Computed values

second intermediate in the aqueous cleavage of the Sn-O bond of Sn(OH)3-OSn(OH)3 (a cluster model of SnO2) by H2O2 (keeping its O-O bond), 3 further explicit waters, etchant at 1 mol/L, a path on which the metal first binds the new group; at this point: with the bond whole and a new group other than water on the metal
functional: ωB97M-V/SMD//B3LYP-D4
Wiberg bond order between the central Sn and the leaving O: 0.39

the second transition state in the aqueous cleavage of the Sn-O bond of Sn(OH)3-OZn(OH)(H2O)2 (a cluster model of an oxide of In, Ga, Zn or Sn, such as IGZO or ITO) by oxalic acid, 3 further explicit waters, etchant at 1 mol/L, a path on which the metal first binds the new group; at this point: Sn-O forms
functional: ωB97M-V/SMD//B3LYP-D4
Wiberg bond order between the central Sn and the leaving O: 0.55
partial charge on the central Sn from IAO population analysis: 1.96 e
q_IAO(leaving O): -0.94 e
Wiberg bond index of the forming Sn–O bond: 0.07